LiNbO3-type MgTiO3, Te substituting for Mg, substitution level 1/8 by BEEF-vdW -> ΔE_sub 7.94 eV
Sr2AuP (#160) by HSE06 -> modulus of rigidity (Hill average) 15.59 GPa, Young's modulus E in the Hill approximation 39.85 GPa, C11 57.78 GPa, C12 21.86 GPa, C13 16.54 GPa, C33 46.91 GPa
HfTiSi (#62), (010) surface plane, 5.5 Å thin film by r²SCAN -> density of states N(E) averaged over approximately E_F ± 0.2 eV 0.953 states/eV per atom
Au4In5Sn3 (#42) by r²SCAN -> lattice parameter a 9.414 Å, b-axis lattice constant 9.414 Å, unit-cell parameter c 13.14 Å
ordered Ta0.375Nb0.625P (#8), C substituting for P (site 4 of 8), substitution level 1/16 by HSE06 -> density of states N(E) averaged over approximately E_F ± 0.4 eV 0.184 states/eV per atom
ZrTaRu, (110)-oriented film, ≈11 Å thick, Ru → Fe substitution at the outermost Ru sites by HSE12s -> work function φ 4.06 eV
VMoS3Se (#8) by r2SCAN+D3(BJ) -> density of states N(E) averaged over approximately E_F ± 0.4 eV 0.222 states/eV per atom, spin polarization ratio near the Fermi energy -45.86 %, largest atomic spin magnetic moment 0.990 Bohr magnetons
Ga6N3P2As (#6), neutral interstitial Li atom, 24-atom host supercell, chemical potentials taken from the elemental phases by r²SCAN -> defect formation energy 0.50 eV